First-principles data

HfNbTi2O8 (Cmmm)
functional: HISS
calculated band gap E_g: 0.0 eV

Zn5HgTe6 (P31m, no. 157)
functional: HSE06 hybrid DFT
calculated band gap E_g: 1.8 eV

(010)-oriented CsThS2F surface (P21/m, no. 11), 10.4 Å thick film
functional: SOGGA
calculated band gap E_g: 2.0 eV

(001)-oriented Rb2TcBr2I4 surface (C2/m, no. 12), 12.6 Å thick film
functional: HSE06 hybrid DFT
calculated band gap E_g: 0.0 eV

VPt3 (Pmmn, no. 59)
functional: OFR2
calculated band gap E_g: 0.0 eV

In2Ga2PSb3 (P3m1, no. 156)
functional: HISS+SOC
remark: doubtful: so small a gap may close between the k-points
calculated band gap E_g: 0.1 eV

(11-20)-oriented NaLaSe2 surface (R-3m, no. 166), 13.0 Å thick film
functional: TASK
calculated band gap E_g: 3.1 eV

(100)-oriented Ba3Al2GeSi surface (Imm2, no. 44), 10.7 Å thick film
functional: HISS
calculated band gap E_g: 0.0 eV

(001)-oriented Au2Ag3 surface (C2/m, no. 12), 4.5 Å thick film
functional: vdW-DF-cx
calculated band gap E_g: 0.0 eV

Ti2Ta2Co4Al5Ni3 (Cm, no. 8)
functional: BEEF-vdW
calculated band gap E_g: 0.0 eV

LaAlSi2 (P-3m1, no. 164)
functional: rev-vdW-DF2
calculated band gap E_g: 0.0 eV

(10-10)-oriented V2W surface (P-3m1, no. 164), 14.7 Å thick film
functional: HSE06 hybrid DFT
calculated band gap E_g: 0.0 eV

Sr2Zn2In3Ga3 (C2, no. 5)
functional: HSE06 hybrid DFT
calculated band gap E_g: 0.0 eV

(0001)-oriented La2Pd6B surface (P-3m1, no. 164), 10.6 Å thick film
functional: HSE12s
calculated band gap E_g: 0.0 eV

NiSe6F2 (C2/m, no. 12)
functional: BEEF-vdW
calculated band gap E_g: 0.6 eV

(110)-oriented TaMnCo2 surface (Fm-3m, no. 225), 6.2 Å thick film
functional: HSE06 hybrid DFT
calculated band gap E_g: 0.0 eV

LaFeSi2 (R-3m), (11-20) surface, 5.9 Å film
functional: PBEsol+DMFT
calculated band gap E_g: 0.0 eV

Y3Zn2Ga, (110) slab, ~8 Å thick, outermost Ga replaced by Al
functional: DFT-LDA
calculated band gap E_g: 0.0 eV

ZrRuNiIn (F-43m, no. 216)
functional: HSE06 hybrid DFT
calculated band gap E_g: 0.0 eV

(100)-oriented K2Sn3Te5 surface (C2/m, no. 12), 13.6 Å thick film
functional: HSE06 hybrid DFT
calculated band gap E_g: 0.6 eV

(100)-oriented VBiO3 surface (Pnma, no. 62), 5.6 Å thick film
functional: PBEsol+DMFT
calculated band gap E_g: 0.0 eV

Hf3Zr3S2Se10 (Cm, no. 8)
functional: rev-vdW-DF2
calculated band gap E_g: 0.3 eV

(100)-oriented TiTa2NbC4 surface (I-4m2, no. 119), 4.4 Å thick film
functional: DFT (PBEsol)
calculated band gap E_g: 0.0 eV

KNbO3 (Pm-3m)
functional: DFT (PBEsol)
calculated band gap E_g: 1.5 eV